[HSE06] Al5HfRh2 (space group I4/mmm), point defect Al_i[0], 40 atoms per supercell: density of states within about 0.4 eV of the Fermi level = 0.261 states/eV per atom
[HSE12s] CoLaPdSb2 (110) surface (space group P4/nmm), 9.0 Å thick: density of states within about 0.2 eV of the Fermi level = 0.501 states/eV per atom
[vdW-DF-cx] AlV3Zr2 (space group R-3m): formation energy = -0.11 eV per atom
[r2SCAN] NbW3 (space group Fm-3m), neutral Nb-on-W antisite (next to 4 Nb and 4 W), 32-atom cell, W-rich: formation energy = 0.22 eV
[HSE06] TiTaSb (space group I4/mmm), (100) surface, 6.0 Å film: computed band gap = 0.00 eV
[r²SCAN+rVV10] CoNi2Pd (space group Cm), point defect Co_Pd[0], 36 atoms per supercell (remark: doubtful): net spin moment of the cell = 36.23 μB
[HLE17] S2Se4Sn2Zr (space group Cm), 2D sheet, 2L (remark: doubtful): electron affinity = 7.00 eV
[HISS] orthorhombic TiNiSi (space group Pnma), neutral Si-on-Ni antisite, 24-atom cell: density of states within about 0.4 eV of the Fermi level = 0.344 states/eV per atom